Simulation summary

HISS predicts that N_O in a-InGaZnO₄ (O site originally coordinated by three Zn (1.92, 1.95, 2.22 Å) and one In (2.09 Å)) (remark: a learned potential made the glass; not checked against measurements, and a related check on crystals missed; a single hole may be bound too weakly; one site in one model) has a (+/0) thermodynamic transition level below the conduction band edge of 1.48 eV, a (0/−) thermodynamic transition level below the conduction band edge of 0.82 eV, a (+/0) thermodynamic transition level above the valence band edge of 1.98 eV and a (0/−) thermodynamic transition level above the valence band edge of 2.64 eV.

r²SCAN+rVV10 predicts that an isolated Cu atom on unsupported graphene with a carbon divacancy (at its adsorption site) (remark: this method missed its lab check) has a magnitude of z relative to the sheet midplane of 0.00 Å.